- fluorine substituting for oxygen in amorphous indium zinc oxide with In:Zn = 1:1, at an O site originally bonded to Zn at 1.96 Å, In at 2.02 Å, In at 2.14 Å: DD-PBE0 (remark: a learned potential made the glass; not checked against measurements; one site in one model) reaction energy of filling the O vacancy (negative if favourable) (from ½F2, charge 0 when empty and +1 when filled, Fermi level at the conduction band minimum) -4.21 eV, reaction energy of filling the O vacancy (negative if favourable) (from ½F2, charge +2 when empty and +1 when filled, Fermi level at the conduction band minimum) -4.58 eV